Simulation summary

Formula  Symmetry  Method  Highest zone-centre vibration of the computed cell [cm⁻¹]  Energy of mixing from RbScGeCl6 and RbScGeBr6 in the P312 structure [meV/atom]
monoclinic RbScGeBr2Cl4  #5  r²SCAN  302.0  -2.560